{"compound": "trigonal SrZn2Sb2", "space_group": "P-3m1", "system": "+1.5% (0001) biaxial strain", "method": "PET-OMAD-S (machine-learned potential)", "energy difference ΔE with respect to the unstrained lattice [meV/atom]": 3.171, "average in-plane stress (tensile positive) [GPa]": 1.226}
{"compound": "tetragonal ordered Mg0.75Zn0.25O", "space_group": "I4/mmm", "system": "(001) biaxial strain, ε_∥ = +3.6%, ε_⊥ = 0", "method": "rigid-ion Morse (force field)", "energy difference ΔE with respect to the unstrained lattice [meV/atom]": 26.56, "average in-plane stress (tensile positive) [GPa]": 11.20}
{"compound": "trigonal ordered Sc0.5Ga0.5N", "space_group": "P3m1", "system": "+3% (0001) biaxial strain", "method": "PET-OMat-S (machine-learned potential)", "energy difference ΔE with respect to the unstrained lattice [meV/atom]": 14.91, "average in-plane stress (tensile positive) [GPa]": 5.618}
{"compound": "KTaO3", "space_group": "Pm-3m", "system": "+0.75% biaxial strain in the (001) plane", "method": "DFT-PBEsol", "energy difference ΔE with respect to the unstrained lattice [meV/atom]": 2.006, "average in-plane stress (tensile positive) [GPa]": 3.634}
{"compound": "AlAs (aluminium arsenide)", "system": "+0.75% axial strain in the [111] direction", "method": "PET-MAD-S 1.6 (machine-learned potential)", "energy difference ΔE with respect to the unstrained lattice [meV/atom]": 0.510, "σ_uniaxial (tensile > 0) [GPa]": 0.942}
{"compound": "trigonal CaZn2Sb2", "space_group": "P-3m1", "system": "-1.5% (0001) biaxial strain", "method": "r2SCAN+D4", "energy difference ΔE with respect to the unstrained lattice [meV/atom]": 4.465, "average in-plane stress (tensile positive) [GPa]": -1.952}
{"compound": "rhombohedral AlBN2", "space_group": "R3m", "system": "+1% uniaxial deformation along [0001], cell otherwise fixed", "method": "PET-OMAD-S (machine-learned potential)", "energy difference ΔE with respect to the unstrained lattice [meV/atom]": 1.600, "σ_uniaxial (tensile > 0) [GPa]": 6.293}
{"compound": "tetragonal lead titanium oxide", "space_group": "P4mm", "system": "(001) biaxial strain, ε_∥ = -2.4%, ε_⊥ = 0", "method": "DFT-PBEsol", "energy difference ΔE with respect to the unstrained lattice [meV/atom]": 17.30, "average in-plane stress (tensile positive) [GPa]": -9.558}
{"compound": "MgGeN2", "space_group": "R3m", "system": "-1.5% biaxial strain in the (0001) plane", "method": "optB88-vdW", "energy difference ΔE with respect to the unstrained lattice [meV/atom]": 5.204, "average in-plane stress (tensile positive) [GPa]": -4.731}
{"compound": "cubic boron monoarsenide", "space_group": "F-43m", "system": "+3% (001) biaxial strain", "method": "PET-OMat-S (machine-learned potential)", "energy difference ΔE with respect to the unstrained lattice [meV/atom]": 20.56, "average in-plane stress (tensile positive) [GPa]": 7.569}
{"compound": "antifluorite disodium sulfide", "space_group": "Fm-3m", "system": "(001) biaxial strain, ε_∥ = +2%, ε_⊥ = 0", "method": "DFT-PBEsol", "energy difference ΔE with respect to the unstrained lattice [meV/atom]": 3.429, "average in-plane stress (tensile positive) [GPa]": 1.337}
{"compound": "Ba2NH", "space_group": "R-3m", "system": "-1% biaxial strain in the (0001) plane", "method": "RPBE", "energy difference ΔE with respect to the unstrained lattice [meV/atom]": 1.351, "average in-plane stress (tensile positive) [GPa]": -0.864}
{"compound": "β-trilithium antimonide", "system": "+0.8% axial strain in the [110] direction", "method": "MACE-MPA-0 (machine-learned potential)", "energy difference ΔE with respect to the unstrained lattice [meV/atom]": 0.228, "σ_uniaxial (tensile > 0) [GPa]": 0.517}
{"compound": "tetragonal CaC2 (calcium acetylide)", "space_group": "I4/mmm", "system": "(100) biaxial strain, ε_∥ = +2.4%, ε_⊥ = 0", "method": "DFT-r2SCAN", "energy difference ΔE with respect to the unstrained lattice [meV/atom]": 9.692, "average in-plane stress (tensile positive) [GPa]": 3.945}
{"compound": "BN", "space_group": "F-43m", "system": "-1% biaxial strain in the (001) plane", "method": "SevenNet-l3i5 (machine-learned potential)", "energy difference ΔE with respect to the unstrained lattice [meV/atom]": 2.699, "average in-plane stress (tensile positive) [GPa]": -7.382}
{"compound": "orthorhombic GaAlPSb", "space_group": "Pmm2", "system": "-3.6% uniaxial deformation along [010], cell otherwise fixed", "method": "TPSS", "energy difference ΔE with respect to the unstrained lattice [meV/atom]": 13.50, "σ_uniaxial (tensile > 0) [GPa]": -4.931}
{"compound": "LiF", "space_group": "Fm-3m", "system": "+1% uniaxial strain along [001]", "method": "DFT-r2SCAN", "energy difference ΔE with respect to the unstrained lattice [meV/atom]": 0.191, "σ_uniaxial (tensile > 0) [GPa]": 1.181}
{"compound": "NiAs-type scandium monotelluride", "system": "+1.2% axial strain in the [0001] direction", "method": "MACE-MPA-0 (machine-learned potential)", "energy difference ΔE with respect to the unstrained lattice [meV/atom]": 0.445, "σ_uniaxial (tensile > 0) [GPa]": 0.454}
{"compound": "ZnSe (zinc(II) selenide)", "system": "-1% (111) biaxial strain", "method": "AM05", "energy difference ΔE with respect to the unstrained lattice [meV/atom]": 2.056, "average in-plane stress (tensile positive) [GPa]": -1.334}
{"compound": "CuAu-ordered Ga0.5Al0.5As", "system": "+1.2% (110) biaxial strain", "method": "PET-MAD-S 1.6 (machine-learned potential)", "energy difference ΔE with respect to the unstrained lattice [meV/atom]": 2.059, "average in-plane stress (tensile positive) [GPa]": 1.208}
{"compound": "trigonal ordered Ge0.25Si0.75", "space_group": "P3m1", "system": "-1% (0001) biaxial strain", "method": "Tersoff (force field)", "energy difference ΔE with respect to the unstrained lattice [meV/atom]": 2.717, "average in-plane stress (tensile positive) [GPa]": -2.134}
{"compound": "zinc-blende boron monophosphide", "system": "+1.5% axial strain in the [111] direction", "method": "DFT-r2SCAN", "energy difference ΔE with respect to the unstrained lattice [meV/atom]": 3.324, "σ_uniaxial (tensile > 0) [GPa]": 6.207}
{"compound": "cubic Mg2SiO4 (dimagnesium silicate)", "space_group": "Fd-3m", "system": "+1.6% axial strain in the [001] direction", "method": "rigid-ion Morse (force field)", "energy difference ΔE with respect to the unstrained lattice [meV/atom]": 1.662, "σ_uniaxial (tensile > 0) [GPa]": 3.386}
{"compound": "cubic LaIn3", "space_group": "Pm-3m", "system": "+4.5% uniaxial deformation along [110], cell otherwise fixed", "method": "DFT-PBEsol", "remark": "doubtful", "energy difference ΔE with respect to the unstrained lattice [meV/atom]": 15.53}